DFT results

| crystal | space group | theory | result |
|---|---|---|---|
| GaCu2Sc | P63/mmc | r²SCAN | nearest-neighbour bond length d(Cu–Ga) 2.51 Å; nearest-neighbour bond length d(Sc–Cu) 2.70 Å |
| ScPdCuAl | F-43m | r²SCAN | nearest-neighbour bond length d(Pd–Al) 2.71 Å; nearest-neighbour bond length d(Sc–Cu) 2.71 Å; nearest-neighbour bond length d(Sc–Pd) 2.71 Å |
| Zn3Ni4Co | P4/mmm | r²SCAN | nearest-neighbour bond length d(Co–Ni) 2.44 Å; nearest-neighbour bond length d(Ni–Zn) 2.49 Å |
| PtRuScY | F-43m | r²SCAN | nearest-neighbour bond length d(Sc–Ru) 2.89 Å; nearest-neighbour bond length d(Y–Pt) 2.89 Å; nearest-neighbour bond length d(Y–Ru) 2.89 Å |
| PuCa2KBr8 | P2/m | r2SCAN+rVV10 | nearest-neighbour bond length d(Ca–Br) 2.84 Å; nearest-neighbour bond length d(Pu–Br) 2.86 Å; nearest-neighbour bond length d(K–Br) 3.10 Å |
| PrZn2Al2 | I4/mmm | r²SCAN | distance between nearest zinc atoms 2.44 Å; nearest-neighbour bond length d(Zn–Al) 2.58 Å; nearest-neighbour bond length d(Pr–Zn) 3.21 Å |
| Sr5Au2In | I4/mcm | r²SCAN | distance between nearest gold atoms 2.98 Å; nearest-neighbour bond length d(Sr–Au) 3.29 Å; nearest-neighbour bond length d(Sr–In) 3.60 Å |
| ThCu2Bi2O4Te2 | I4/mmm | r²SCAN | nearest-neighbour bond length d(Bi–O) 2.35 Å; nearest-neighbour bond length d(Th–O) 2.43 Å; nearest-neighbour bond length d(Cu–Te) 2.65 Å |
| CsAlBP2O8(OH) | P21/c | r²SCAN | nearest-neighbour bond length d(H–O) 0.96 Å; nearest-neighbour bond length d(B–O) 1.45 Å; nearest-neighbour bond length d(P–O) 1.51 Å; nearest-neighbour bond length d(Al–O) 1.84 Å; nearest-neighbour bond length d(Cs–O) 3.07 Å |
| In3Fe | P42/mnm | r²SCAN | distance between nearest iron atoms 2.48 Å; nearest-neighbour bond length d(Fe–In) 2.65 Å |
| InPt2Ca2Ge3 | Cm | r²SCAN | nearest-neighbour bond length d(Pt–Ge) 2.57 Å; nearest-neighbour bond length d(Pt–In) 2.77 Å; nearest-neighbour bond length d(Ca–Pt) 2.92 Å |
| In5Cr2Hf4 | P2/m | r²SCAN | nearest-neighbour bond length d(Hf–Cr) 2.74 Å; nearest-neighbour bond length d(Cr–In) 2.82 Å; distance between nearest indium atoms 3.03 Å |
| Ga2PtLaGe | I4mm | r²SCAN | nearest-neighbour bond length d(Pt–Ge) 2.44 Å; nearest-neighbour bond length d(Pt–Ga) 2.48 Å; nearest-neighbour bond length d(La–Ge) 3.20 Å |
| Sn3Co2Fe | Pmma | r²SCAN | nearest-neighbour bond length d(Co–Sn) 2.59 Å; nearest-neighbour bond length d(Fe–Co) 2.60 Å |
| Co3W | Pmmn | r²SCAN | distance between nearest cobalt atoms 2.47 Å; nearest-neighbour bond length d(W–Co) 2.54 Å |
| SnMnMo2N | P4/mmm | r²SCAN | nearest-neighbour bond length d(Mn–N) 1.98 Å; nearest-neighbour bond length d(Mo–N) 2.10 Å; nearest-neighbour bond length d(Mo–Sn) 2.89 Å |